Computed values

Q: What does GGA-PBEsol give for Ga3Rh2RuSc3 (space group P-62m, hexagonal)?
A: The mean atomic volume is 16.1 Å3/atom.

Q: What does r²SCAN+rVV10 give for RuCa2LiO6 (space group P2_1/c, monoclinic)?
A: The N(E) within ~0.4 eV of EF is 0.333 states/eV per atom, the spin polarisation of the electronic states near the Fermi level is 81.34 % and the maximum spin magnetic moment on a single atom is 0.628 μB.

Task: estimate the r²SCAN result for Tl substituting for In (site 2 of 6) in In3GaP4 (space group R3m) (1 in 18).
Answer: a-axis lattice constant 4.100 Å, lattice parameter c 80.60 Å, average bond length at the dopant site (4 nearest neighbors) 2.581 Å and relative variation of the volume per atom 0.275 %

Task: estimate the GGA-PBEsol result for the (11-20) surface of CoNiCu4 (space group P3m1) (5.0 Å film).
Answer: net magnetic moment μ 0.40 μ_B/atom

Q: What does r²SCAN give for IrCa4 (space group I4_1/amd, tetragonal)?
A: The a-axis lattice constant is 9.034 Å and the lattice parameter c is 8.236 Å.

Task: estimate the PBEsol+D3(BJ) result for S_O (6-fold site) in Ga2Ca2O5 (space group Ima2, orthorhombic) (1 of 20 replaced).
Answer: calculated widest band gap in the vicinity of the Fermi level 1.887 eV and calculated electronic gap between occupied and empty levels 1.887 eV

Q: What does r²SCAN give for Pd4CuO8 (space group R3m, rhombohedral)?
A: The N(E) within ~0.4 eV of EF is 0.386 states/eV per atom, the spin polarisation of the electronic states near the Fermi level is 13.76 %, the highest Gamma-point phonon wavenumber of the calculated cell is 576.0 cm^-1, the maximum spin magnetic moment on a single atom is 0.787 μB and the formation energy referenced to the F-43m phases of Cu5O8 and Pd5O8 is -7.046 meV/atom.

Q: What does r²SCAN give for LaCO3F (space group P-62m, hexagonal) (remark: doubtful)?
A: The electron band mass is 8.30 mₑ.

Q: What does HSE give for the Ga5Co2Ba (010) surface (space group Immm, orthorhombic) (slab thickness = 17.2 Å) (remark: doubtful: it includes the strain energy of another functional's geometry)?
A: The surface formation energy is 1.04 J/m2.

Q: What does DFT-LDA give for the CrGeO4 (110) surface (space group I4_1md, tetragonal) (slab thickness = 8.8 Å)?
A: The work function φ is 6.62 eV.

Task: estimate the DFT-LDA result for the YGe (001) surface (space group I4_1/amd, tetragonal) (slab thickness = 10.6 Å).
Answer: calculated bandgap 0.00 eV
In experiments on bulk YGe (Cmcm), the band gap is 0 eV (metallic, no gap).

Q: What does PET-OMat-S (machine-learned potential) give for AlBSb2 (space group I-42d, tetragonal)?
A: The mean atomic volume is 25.4 Å3/atom.

Q: What does DFT-LDA give for the In2CuNi2 (10-10) surface (space group P-3m1, trigonal) (slab thickness = 10.7 Å) (remark: doubtful: it includes the strain energy of another functional's geometry)?
A: The surface formation energy is 1.78 J/m2.

Task: estimate the r²SCAN result for CaFe2Al3 (space group Cmcm).
Answer: a-axis lattice constant 9.958 Å, cell length b 8.332 Å and lattice parameter c 5.060 Å

Q: What does r²SCAN give for the PtSc6Se5 (010) surface (space group C2/m, monoclinic) (slab thickness = 17.2 Å)?
A: The surface formation energy is 0.87 J/m2.

Task: estimate the GAM result for the AlTi4C2S (11-20) surface (space group P-6m2, hexagonal) (slab thickness = 4.7 Å).
Answer: work function φ 3.88 eV

Task: estimate the HSE result for Zn_Nb in Cu3Au-type Ir3Nb (1 of 8 replaced).
Answer: N(E) within ~0.4 eV of EF 0.316 states/eV per atom

Q: What does r²SCAN give for Mg_Ca in RhCaGe3 (space group I4mm, tetragonal) (1 of 5 replaced)?
A: The a-axis lattice constant is 4.331 Å, the lattice parameter c is 10.22 Å, the average bond length at the dopant site (17 nearest neighbors) is 3.345 Å and the relative variation of the volume per atom is -0.712 %.

Q: What does r²SCAN give for the NiCo3Ru2 (11-20) surface (space group P3m1, trigonal) (slab thickness = 7.8 Å)?
A: The net magnetic moment μ is 1.15 μ_B/atom.

Q: What does HSE give for the Sn4NiLa2 (010) surface (space group Amm2, orthorhombic) (slab thickness = 9.0 Å) (remark: doubtful: it includes the strain energy of another functional's geometry)?
A: The surface formation energy is 1.11 J/m2.

Task: estimate the PET-OMat-S (machine-learned potential) result for Pt_Pd in In5PdZr (space group P4/mmm, tetragonal) (1 of 4 replaced).
Answer: ΔE_sub -0.05 eV

Task: estimate the GGA-PBEsol result for Sr substituting for Ac in AcScO3 (space group Imma) (1 in 8).
Answer: ΔE_sub 3.45 eV

Q: What does WC give for the CuAgYLa (110) surface (space group F-43m, cubic) (slab thickness = 12.7 Å)?
A: The N(E) within ~0.2 eV of EF is 0.984 states/eV per atom.

Task: estimate the HSEsol result for Se substituting for O (site 2 of 5) in Y3WO7 (space group C2221) (1 in 28).
Answer: N(E) within ~0.4 eV of EF 0.001 states/eV per atom